DFT results

r²SCAN+rVV10 gives the (103) surface of beryllium diphosphide in I4$_{1}$/amd, no. 141 an electron work function of 5.20 eV. r2SCAN predicts that the (10-2) surface of HfTa3N6 in P21/m has an electron work function of 3.64 eV. r2SCAN predicts that the (001) surface of Ni$_{3}$Pt$_{2}$B$_{2}$ in C2/m, no. 12 (ISPIN = 1) has an electron work function of 4.68 eV. r2SCAN predicts that the (11-20) face of CeCu2Zn3 intermetallic in P6/mmm has an electron work function of 3.75 eV. r2SCAN gives the (010) surface of ScZr$_{2}$N$_{3}$ in Immm, no. 71 an electron work function of 1.93 eV. r2SCAN predicts that the (110) surface of SmPtSi in I4$_{1}$md, no. 109 has an electron work function of 3.83 eV. r2SCAN gives the (110) surface of CsCl-type YbPd an electron work function of 3.14 eV. r2SCAN gives the (210) surface of antiperovskite Er$_{3}$TlC in Pm$\bar{3}$m, no. 221 an electron work function of 3.08 eV. r2SCAN gives the (131) surface of Sc$_{6}$AsSe$_{5}$ in C2/m, no. 12 an electron work function of 3.07 eV. r2SCAN gives the (10-10) surface of SrNi2Al9 in P6/mmm (no spin) an electron work function of 3.56 eV. r2SCAN predicts that the (211) surface of fluorite-type PtGa2 in Fm-3m has an electron work function of 4.45 eV. r2SCAN predicts that the (105) surface of Sc$_{7}$Al$_{3}$ in Immm, no. 71 has an electron work function of 3.73 eV. r2SCAN predicts that the (100) surface of Nb$_{6}$InSb in Pm$\bar{3}$, no. 200 has an electron work function of 4.05 eV. r2SCAN predicts that the (40$\bar{3}$) surface of Fe$_{8}$Co$_{2}$Si in C2/m, no. 12 has an electron work function of 4.81 eV. r2SCAN gives the (011) surface of Sc$_{2}$Co$_{3}$Si$_{5}$ in Ibam, no. 72 an electron work function of 4.30 eV. r2SCAN gives the (310) surface of Y$_{5}$Ir$_{4}$Ge$_{10}$ in P4/mbm, no. 127 an electron work function of 4.54 eV.